A P atom (bonded to 3 O) of gaseous triethoxyphosphine (P(OEt)3) (molecule in vacuo) was studied in r2SCAN ΔSCF on r2SCAN+rVV10 geometries, where its core-level P 2p3/2 binding energy (from the vacuum level, calibrated to one measured line) equals 137.93 eV, its core-level P 2p3/2 binding-energy shift (relative to P bonded to 3 H in gaseous PH3) equals 0.89 eV, its initial-state part of the P 2p3/2 shift (relative to P bonded to 3 H in gaseous PH3) equals 1.44 eV and its final-state (screening) part of the P 2p3/2 shift (relative to P bonded to 3 H in gaseous PH3) equals -0.55 eV. Within r2SCAN ΔSCF on r2SCAN+rVV10 geometries, a surface P atom (bonded to 3 In, and to Ga of the adsorbate; 0.3 Å below the adsorbate-free surface's top heavy atom) beside reacted GaMe3 (split into C2H6Ga (on P) and CH3 (on In)) on bare InP(110) (coverage 0.68 per nm²) (remark: its lab check passed, but had no case like this; other products may be lower) is found to have a core-level P 2p3/2 binding energy (from the vacuum level of the adsorbate-free surface, calibrated to one measured line) of 133.61 eV, a core-level P 2p3/2 binding-energy shift (relative to the substrate's own line) of 0.29 eV, an initial-state part of the P 2p3/2 shift (relative to the substrate's own line) of 0.03 eV and a final-state (screening) part of the P 2p3/2 shift (relative to the substrate's own line) of 0.26 eV. A P atom (bonded to 5 F, and to O of the surface) of intact adsorbed PF5 on hydroxyl-covered (0001) face of alpha-Al<sub>2</sub>O<sub>3</sub> bearing 15.3 bridged OH groups per square nanometre (coverage 0.73 × 10¹⁴ cm⁻²) was studied in r2SCAN ΔSCF on r2SCAN+rVV10 geometries (remark: its lab check passed, but had no case like this; at best metastable, as a reacted form is lower; a bond of the surface opens), where its core-level P 2p3/2 binding energy (from the vacuum level of the adsorbate-free surface, calibrated to one measured line) equals 140.75 eV. Within PBEsol ΔSCF on r2SCAN+rVV10 geometries, a P atom (bonded to 3 O and C) of intact adsorbed BuPO3H2 on OH-terminated m-HfO<sub>2</sub>(-111) (terminal OH: 2.3 nm⁻², bridging OH: 2.3 nm⁻²) (coverage 0.76 × 10¹⁴ cm⁻²) (remark: its lab check passed, but had no case like this; at best metastable, as a reacted form is lower) is found to have a core-level P 2p3/2 binding energy (from the vacuum level of the adsorbate-free surface, calibrated to one measured line) of 138.24 eV. Within r2SCAN ΔSCF on r2SCAN+rVV10 geometries, a P atom (in Cl2P; bonded to 2 Cl, and to O and Ir of the surface) of reacted PCl3 (split into Cl2P (on Ir and O) and Cl (on Ir)) on Ir(111)-(2×2)-O (θ = 1/4, fcc sites) (coverage 0.98 × 10¹⁴ cm⁻²) (remark: its lab check passed, but had no case like this; other products may be lower) is found to have a core-level P 2p3/2 binding energy (from the Fermi level, calibrated to one measured line) of 131.91 eV. Within PBEsol ΔSCF on r2SCAN+rVV10 geometries, a P atom (in PH2; bonded to 2 H, and to 3 Ru of the surface) of reacted PH3 (split into PH2 (on Ru) and H (on Ru)) on Ru(0001)-p(2×2)-O (θ = 1/4, hcp sites) (coverage 0.99 × 10¹⁴ cm⁻²) (remark: its lab check passed, but had no case like this; other products may be lower) is found to have a core-level P 2p3/2 binding energy (from the Fermi level, calibrated to one measured line) of 129.57 eV. A P atom (bonded to 3 C, and to Cu of the surface) of intact adsorbed PMe3 on bare Cu(111) surface (coverage 1.14 × 10¹⁴ cm⁻²) was studied in PBEsol ΔSCF on r2SCAN+rVV10 geometries (remark: its lab check passed, but had no case like this), where its core-level P 2p3/2 binding energy (from the Fermi level, calibrated to one measured line) equals 130.87 eV.